Computed values

Crystal	Case	Theory	Remark	Energy barrier measured from the isolated adsorbed reactants [eV]
CHCHCCHO* + O* → CHCHCCO* + OH* on Ru(10-15)	-	r²SCAN+rVV10//rev-vdW-DF2	the same calculation in rev-vdW-DF2 missed its lab check	1.96
the reaction MoCp2* + O* → Mo(cyclo[CCHCHCHCH])(Cp)* + OH* on Mo(111)	-	rev-vdW-DF2	this method missed its lab check	1.11
reaction Rh(acac)(cod)* + O* → Rh(cyclo[CH2CH2CHCHCH2CHCHCH])(acac)* + OH* on Rh(111)	acac: acetylacetonate, cod: 1,5-cyclooctadiene	rev-vdW-DF2	this method missed its lab check	1.66
Ir(CH2CHCH2)* + O* → Ir* + CH2CH(CH2)O* on Ir(211)	-	optB88-vdW//rev-vdW-DF2	the same calculation in rev-vdW-DF2 missed its lab check; the saddle is only one stage's, and another may be higher; DFT didn't follow the whole path	2.44